{"formula": "cobalt ditelluride", "case": "atomically thin sheet", "xc": "MACE-MPA-0 (machine-learned potential)", "remark": "doubtful: it includes the strain energy of another functional's geometry", "formation energy [eV atom⁻¹]": -0.2}
{"formula": "BaPBr", "sg": "Cc, no. 9", "xc": "WC", "remark": "doubtful: the gap is so narrow that the bands may be inverted", "direction-averaged hole mass mh (harmonic mean) [m₀]": 1.053}
{"formula": "Zn2SSe", "sg": "P-4m2", "xc": "Stillinger-Weber (force field)", "cell volume per atom [Å³ per atom]": 21}
{"formula": "PtSSe", "case": "atomically thin sheet, bilayer, parallel stacking, Se over Se", "xc": "DFT-LDA", "calculated E_gap [eV]": 0.3}
{"formula": "PdPtGe2", "sg": "Pmc2_1, no. 26", "xc": "MACE-MPA-0 (machine-learned potential)", "ΘD (elastic) [K]": 255.3}
{"formula": "HfZrTi2Si2Ge2", "sg": "Pm, no. 6", "case": "SL with (m, n) = (2, 2)", "xc": "DFT (PBE)", "cell volume per atom [Å³ per atom]": 17}
{"formula": "MoS2", "case": "sheet, two layers, turned 180°, S over S", "xc": "rev-vdW-DF2", "ionization potential (IP) [eV]": 5.9}
{"formula": "HfTiSi2", "sg": "Cmmm, no. 65", "xc": "DFT (PBEsol)", "cell volume per atom [Å³ per atom]": 16}
{"formula": "Sc2InGaAl2N6", "sg": "P4mm, no. 99", "case": "SL with (m, n) = (2, 2)", "xc": "DFT (PBEsol)", "density [g/cm³]": 5.518, "average nearest-neighbor distance ⟨dNN⟩ [Å]": 2.056, "length of lattice vector a [Å]": 3.107, "unit cell dimension c [Å]": 25.71, "mean interatomic distance between indium and its 6 nearest neighbouring atoms [Å]": 2.234, "mean interatomic distance between gallium and its 6 nearest neighbouring atoms [Å]": 2.155}
{"formula": "Ga2TeSe", "case": "atomically thin sheet, double layer, 180° relative rotation, Se facing a hollow of the other layer", "xc": "HSE06@PBE", "calculated minimum direct band gap [eV]": 1.568}
{"formula": "Sb2Se2Te", "case": "sheet", "xc": "r2SCAN+D3(BJ)", "CBM depth below vacuum [eV]": 4.6}
{"formula": "WSSe", "case": "atomically thin sheet, double layer, 180° relative rotation, S facing a hollow of the other layer", "xc": "HSE06 hybrid DFT", "remark": "doubtful", "CBM depth below vacuum [eV]": 3.1}
{"formula": "Pb2HfTiN4", "sg": "Cm, no. 8", "case": "SL with (m, n) = (1, 1)", "xc": "PBEsol0", "calculated E_gap [eV]": 3.4}
{"formula": "Mn2CuCoGe2", "sg": "P-6m2, no. 187", "xc": "DFT (PBE)", "magnetic moment per atom [μB/atom]": 1.0}
{"formula": "In2SeS", "case": "atomically thin sheet, 2L, θ = 180°, S atop In", "xc": "HSE06@PBE", "calculated E_gap [eV]": 1.9}
{"formula": "PdRuNi2Ge2Si2", "sg": "Pm", "case": "1 + 1 superlattice", "xc": "DFT (PBE)", "density of states N(E) averaged over approximately EF ± 0.4 eV [states/eV per atom]": 0.300, "VRH shear modulus G [GPa]": 77.90, "Young's modulus E in the Hill approximation [GPa]": 200.3, "largest normal-mode wavenumber at the simulation cell's Brillouin-zone center [cm⁻¹]": 400.3}